Computed values

When PtSc6O12 (R-3) (at 600 K) is calculated with r²SCAN, the lattice thermal conductivity is 2.3 W/(m K), the isotopically pure lattice thermal conductivity is 2.3 W/(m K), the lattice thermal conductivity in 100 nm grains is 2.1 W/(m K), the lattice thermal diffusivity is 0.67 mm²/s, the isochoric heat capacity is 3.39 MJ/(m³ K) and the heat capacity weighted anharmonic linewidth percent of frequency is 7.6.

We ran r²SCAN on half-Heusler ThPtSn (T/K = 600) and found that its frequency below which heat is carried in 100 nm grains (50%) is 61 cm-1 and its frequency below which heat is carried in 100 nm grains (90%) is 132 cm-1.

When HfMoP (P-62m) is calculated with r²SCAN, the rms displacement at 298 K (Hf, c) is 0.053 Å, the rms displacement at 298 K (Hf, perpendicular to c) is 0.060 Å, the rms displacement at 298 K (Mo, c) is 0.054 Å, the rms displacement at 298 K (Mo, perpendicular to c) is 0.048 Å, the rms displacement at 298 K (P, c) is 0.057 Å and the rms displacement at 298 K (P, perpendicular to c) is 0.060 Å.

We ran r²SCAN on Al1 Cu2 In1 S2 Se2 (C2, #5) and found that its nearest neighbours (Cu–S) is 2.28 Å, its nearest neighbours (Al–S) is 2.29 Å, its nearest neighbours (Al–Se) is 2.40 Å and its nearest neighbours (In–S) is 2.51 Å.

We ran HSE06 + SOC on free holes in wadeite-type Rb2TiSi3O9 and found that its highest power factor over relaxation time (300 K) is 16 ×10¹⁰ W/(m K² s), its highest power factor over relaxation time (600 K) is 26 ×10¹⁰ W/(m K² s) and its highest power factor over relaxation time (900 K) is 29 ×10¹⁰ W/(m K² s).

When doubly ordered perovskite NaYNiWO6 is calculated with HSE06, the electronic permittivity is 4.28, the refractive index is 2.07, the birefringence is 0.059, the reflectance below the gap is 0.121 and the electronic polarisability is 14.1 Å³ per formula unit.

We ran r²SCAN on B6 Co20 Mn3 (Fm-3m, #225) and found that its mean linear thermal expansion (100 K) is 6.6 ppm/K, its mean linear thermal expansion (200 K) is 11.1 ppm/K, its mean linear thermal expansion (300 K) is 12.8 ppm/K, its mean linear thermal expansion (400 K) is 13.7 ppm/K, its mean linear thermal expansion (500 K) is 14.1 ppm/K and its mean linear thermal expansion (700 K) is 14.7 ppm/K.

We ran r2SCAN+rVV10 on Cs4 O4 Ru1 (C2/m, #12) and found that its rms displacement along one axis at 0 K (Cs) is 0.046 Å, its rms displacement along one axis at 0 K (Ru) is 0.038 Å and its rms displacement along one axis at 0 K (O) is 0.072 Å.

We ran r2SCAN + SOC on electrons in Ag2Sc2ZrS6 (P-31m) (remark: The undoped crystal's own electrons and holes change the coefficient by 10 μV/K or more up to 10¹⁸ per cm³ at 900 K, and the second set's often at heavier doping and lower temperature too. Those values hang on the gap, and on giving electrons and holes the same relaxation time. r2SCAN usually makes a gap too narrow. HSE06 gives these bands a gap of 1.69 eV) and found that its Seebeck coefficient at 600 K (doping 1e+18 per cm³) is -650 μV/K, its Seebeck coefficient at 600 K (doping 1e+19 per cm³) is -452 μV/K, its Seebeck coefficient at 600 K (doping 1e+20 per cm³) is -260 μV/K and its Seebeck coefficient at 600 K (doping 1e+21 per cm³) is -100 μV/K.

When Ag1 F1 Se1 Sr1 (P4/nmm, #129) is calculated with r²SCAN, the rms displacement at 298 K (Ag, c) is 0.142 Å, the rms displacement at 298 K (Ag, perpendicular to c) is 0.147 Å, the rms displacement at 298 K (Sr, c) is 0.104 Å, the rms displacement at 298 K (Sr, perpendicular to c) is 0.093 Å, the rms displacement at 298 K (Se, c) is 0.102 Å and the rms displacement at 298 K (Se, perpendicular to c) is 0.099 Å.

We ran r2SCAN+rVV10 on La4N2Te2Se (C2/m) (at 300 K) and found that its median speed (heat carriers along the worst direction) is 1.3 km/s and its median lifetime (heat carriers along the worst direction) is 13 ps.

When InS (R-3m) is calculated with r2SCAN+rVV10, the formation energy is -0.7 eV/atom. When InS (Pnnm) is measured, the formation enthalpy is -32 kcal/mol, or -0.694 eV/atom (298 K).

When 2H-tungsten disulphide (P63/mmc, #194) is calculated with r2SCAN+rVV10, the mean phonon frequency (W) is 177 cm-1 and the mean phonon frequency (S) is 339 cm-1.

We ran r²SCAN on Mn1 Na6 S4 (P63mc, #186) and found that its energy above hull is 0.0 meV/atom, its cohesive energy is 3.23 eV/atom and its density is 2.22 g/cm³.

When As1 Ba2 O1 P1 Zn2 (Cm, #8) is calculated with r²SCAN, the rms displacement at 298 K (As, a) is 0.092 Å, the rms displacement at 298 K (As, b) is 0.086 Å, the rms displacement at 298 K (As, c) is 0.093 Å, the rms displacement at 298 K (P, a) is 0.093 Å, the rms displacement at 298 K (P, b) is 0.087 Å and the rms displacement at 298 K (P, c) is 0.096 Å.

We ran r²SCAN on Ca2SiO4 (P21/c) and found that its vibrational free energy (50 K) is 76 meV/atom, its vibrational free energy (100 K) is 75 meV/atom, its vibrational free energy (200 K) is 67 meV/atom, its vibrational free energy (298 K) is 53 meV/atom, its vibrational free energy (600 K) is -27 meV/atom and its vibrational free energy (1000 K) is -186 meV/atom.

When Cu2SO4 (cuprous sulfate) (C2/c, #15) is calculated with r²SCAN, the mean on site force constant (Cu) is 120 N/m, the mean on site force constant (S) is 1108 N/m and the mean on site force constant (O) is 346 N/m.

When free holes in Cu2 Mo1 O4 (Fd-3m, #227) is calculated with r2SCAN + SOC (remark: The undoped crystal's own electrons and holes change the coefficient by 10 μV/K or more up to 10¹⁸ per cm³ at 600 K and up to 10²⁰ at 900 K, and the second set's often at heavier doping and lower temperature too. Those values, of which some even have their sign reversed, hang on the gap, and on giving electrons and holes the same relaxation time. r2SCAN usually makes a gap too narrow. HSE06 gives these bands a gap of 1.94 eV), the highest power factor over relaxation time (300 K) is 21 ×10¹⁰ W/(m K² s), the highest power factor over relaxation time (600 K) is 27 ×10¹⁰ W/(m K² s) and the highest power factor over relaxation time (900 K) is 25 ×10¹⁰ W/(m K² s).

When O4 Sn1 Ti1 (Cm, #8) is calculated with r²SCAN, the formation energy is -2.6 eV/atom.

When Al1 La3 S7 V1 (P63, #173) is calculated with r²SCAN, the rms displacement at 298 K (La, c) is 0.099 Å, the rms displacement at 298 K (La, perpendicular to c) is 0.088 Å, the rms displacement at 298 K (Al, c) is 0.081 Å, the rms displacement at 298 K (Al, perpendicular to c) is 0.095 Å, the rms displacement at 298 K (V, c) is 0.086 Å and the rms displacement at 298 K (V, perpendicular to c) is 0.082 Å.

When benitoite-type BaSi4O9 is calculated with r²SCAN, the strongest Raman line is 583 cm-1, the strongest Raman line percent of area is 21, the strongest Raman line efficiency is 15 ×10⁻⁹ per cm per sr, the total Raman efficiency is 68 ×10⁻⁹ per cm per sr and the mean electronic permittivity is 2.75.

When Hg1 Mg3 O4 (Pmn21, #31) (T/K = 300) is calculated with r²SCAN, the cubic forces at classical thermal displacements percent of harmonic is 21, the four phonon percent of heat carrying phonons scattering is 15 and the tunnelling percent of conductivity is 3.

When conduction electrons in Rb2PtF6 (rubidium hexafluoroplatinate(IV)) (P-3m1, #164) is calculated with r2SCAN + SOC (remark: The electrons are so heavy that they may hop rather than move in bands, which the calculation assumes), the Seebeck coefficient at 600 K (doping 1e+18 per cm³) is -829 μV/K, the Seebeck coefficient at 600 K (doping 1e+19 per cm³) is -630 μV/K, the Seebeck coefficient at 600 K (doping 1e+20 per cm³) is -432 μV/K and the Seebeck coefficient at 600 K (doping 1e+21 per cm³) is -231 μV/K.

When Ag2 O11 Te4 (P-1, #2) is calculated with r2SCAN + SOC (remark: The holes are so heavy that they may hop rather than move in bands, which the calculation assumes), the undoped Seebeck coefficient with scattering by density of states (900 K) is -996 μV/K.